Calculated properties

Al1 Cu1 Ga1 La1 (R3m, No. 160) by r2SCAN => average Bader charge of La 1.39 e, average Bader charge of Cu -1.20 e, average Bader charge of Ga -0.76 e, average Bader charge of Al 0.57 e
Au1 Cu1 Y1 (P-6m2, No. 187) by r2SCAN => N(E_F) with SOC 0.54 per eV per atom
Bi2 I1 O4 Tm1 (P4/mmm, No. 123) by r2SCAN => minimum bismuth–oxygen bond distance d_min 2.23 Å, minimum thulium–oxygen bond distance d_min 2.36 Å, minimum bismuth–iodine bond distance d_min 3.64 Å
Cs2 Ni1 O12 U3 (R-3m, No. 166) by r2SCAN+U shifted to the HSE06 gap => RI at 589 nm (polarization ⊥ c) 2.41, index of refraction along c at a wavelength of 589 nm 2.72
Ga5 Sc1 Zn1 (P4/mmm, No. 123) by r2SCAN => interband part of Im ε(ω) at a photon energy of 0.5 eV 102, interband part of Im ε(ω) at a photon energy of 0.75 eV 76, interband part of Im ε(ω) at a photon energy of 1 eV 52, interband part of Im ε(ω) at a photon energy of 1.25 eV 52, interband part of Im ε(ω) at a photon energy of 1.5 eV 43, interband part of Im ε(ω) at a photon energy of 2 eV 27
Pt1 Rh1 Zr4 (Cmmm, No. 65) by r2SCAN => unscreened free-carrier plasma energy ħω_p 4.69 eV, lowest bare plasma energy over all polarisations 4.56 eV, lowest volume plasmon energy E_p 13.18 eV, LSPR quality factor −ε′/ε″ (λ = 633 nm) 0.26, solar-weighted absorptance of an optically thick sample 38 %, light transmittance τ_v of a 10 nm layer 19 %
C20H14F4I2N4O2 (P-1, No. 2) by r2SCAN+rVV10 => 11 component of the elastic stiffness tensor in Voigt notation 27.8 GPa, 12 component of the elastic stiffness tensor in Voigt notation 8.1 GPa, 13 component of the elastic stiffness tensor in Voigt notation 17.2 GPa, 22 component of the elastic stiffness tensor in Voigt notation 12.3 GPa, 23 component of the elastic stiffness tensor in Voigt notation 10.1 GPa, 33 component of the elastic stiffness tensor in Voigt notation 38.1 GPa
Cs1 K1 Re1 S4 (P21/m, No. 11) by r2SCAN+rVV10 => local magnetic moment on Re 0.45 μ_B